Calculated properties

Task: estimate the rev-vdW-DF2//r2SCAN+rVV10 result for the reaction AlMe3 → AlMe2* + Me* (dissociative adsorption) on Cu(110) clean surface (1.08 nm² surface cell) (remark: r2SCAN+rVV10 missed its lab check on barriers).
Answer: Ea (relative to the adsorbed state) 0.10 eV, ETS relative to separated reactants -1.18 eV and barrier for the reverse reaction 0.05 eV

Task: estimate the r2SCAN+rVV10 result for a gain peak (mostly the symmetric C-H stretch of CH2 bonded to C and O) in the infrared difference spectrum (after less before, reacting groups only, field normal to the surface, 20 cm-1 line width) of the step O-H* + SiMe3(OEt) → O-SiMe2(OEt)* + CH4 on OH-terminated α-cristobalite SiO2(101) with 4.9 single Si-OH groups per nm² (cell area 1.6 nm²) (remark: such values missed their lab check in r2SCAN+rVV10; the product may have lower forms).
Answer: wave number (harmonic) 2995 cm⁻¹

Task: estimate the binary-encounter-Bethe (BEB) theory on G0W0 levels//ωB97X-D3(BJ) result for gaseous As(OH)2 (name: dihydroxoarsenic) (remark: not checked against measurements).
Answer: total EI cross section (8 eV) 0.0113 Å², total EI cross section (10 eV) 0.261 Å², total EI cross section (12 eV) 0.514 Å², total EI cross section (15 eV) 1.31 Å², total EI cross section (20 eV) 2.89 Å² and total EI cross section (30 eV) 5.22 Å²

Task: estimate the binary-encounter-Bethe (BEB) theory on Hartree-Fock orbitals with an ωB97M-V threshold result for gaseous GeH3(OH) (name: hydroxygermane) (remark: this method missed its lab check).
Answer: peak electron-impact total ionization cross section (TICS) 6.05 Å²

Task: estimate the PBE0-D3(BJ)/SMD//B3LYP-D4 result for Si–O bond cleavage in Si(OSiH3)F2-OSiH3 (a cluster model of SiO2) by F⁻ in aqueous solution (no further explicit waters, etchant at 1 mol/L, associative path) (remark: this method missed its lab check; the change with temperature is unreliable; rough, as its top isn't a saddle; with so few waters the barrier may be far off).
Answer: log10(k_Eyring/s⁻¹) per bond at 80 °C with 1 mol/L etchant -4.2

Q: What does LAK on r2SCAN geometries give for a Ga atom (bonded to 4 O at 1.82 to 1.88 Å) (the highest in coupling of 3 such) in amorphous phase of In-Ga-Zn-O with 1:4:1 cation stoichiometry (melt-quench model no. 6, without defects) (remark: such values missed their lab check; a learned potential made the glass)?
A: The ⁷¹Ga QCC (C_Q) is 31.5 MHz.

Task: estimate the r2SCAN-D4/SMD//B3LYP-D4 with no outer waters and a literature proton hydration energy result for the aqueous equilibrium [Zr(C2H4NO2)2(OH)2(H2O)] ⇌ [Zr(C2H4NO2)2(OH)3]⁻ + H⁺ (ligand, in any protonation state: glycinate) (remark: the same calculation in ωB97M-V/SMD missed its lab check; the method's mean absolute error on like measurements is 4.0 log units).
Answer: pK_a at 25 °C 6.3

Q: What does r2SCAN molecular dynamics give for the recoil ejection of H from the surface of rearranged form of amorphous HfO2 with F, then modified (added HF: 0.8 per nm²) (single recoil event of 7.959 eV, H knocked outward at 0° to the surface normal, starting 2.64 Å below the highest atom, 1 H-O bond to the substrate, 1.19 nm² supercell at 0 K) (remark: a learned potential made the glass)?
A: The restoring force on the hydrogen atom at t = 1.39 fs is 1.56 eV/Å, the restoring force on the hydrogen atom at t = 2.85 fs is 4.48 eV/Å, the restoring force on the hydrogen atom at t = 4.53 fs is 4.27 eV/Å, the restoring force on the hydrogen atom at t = 6.55 fs is 2.24 eV/Å, the restoring force on the hydrogen atom at t = 9.23 fs is 1.07 eV/Å and the restoring force on the hydrogen atom at t = 12.5 fs is 0.82 eV/Å.